First-principles data

## Bi4Ge5RuO18 (space group P1)
r2SCANh results
magnetization M: 0.0 Bohr magnetons per atom

## Ni2PtCu2Al5 (space group P3m1)
r2SCAN results
magnetization M: 0.0 Bohr magnetons per atom

## BaNiO3 (space group R-3m)
r2SCAN+U results
remark: the magnetic order is undecided
magnetization M: 0.0 Bohr magnetons per atom

## MgHf3Zn2Al18 (space group Pmmm)
r2SCAN results
magnetization M: 0.0 Bohr magnetons per atom

## LiSrLa3ZnSb2O12 (space group P1)
r2SCAN results
magnetization M: 0.0 Bohr magnetons per atom

## SrPdO3 (space group Pbca)
r2SCAN+rVV10 results
magnetization M: 0.0 Bohr magnetons per atom

## ordered TiTa0.5Nb0.5C2 (space group R-3m)
r2SCAN results
magnetization M: 0.0 Bohr magnetons per atom

## Ti4GaN2 (space group Cmcm)
r2SCAN results
magnetization M: 0.0 Bohr magnetons per atom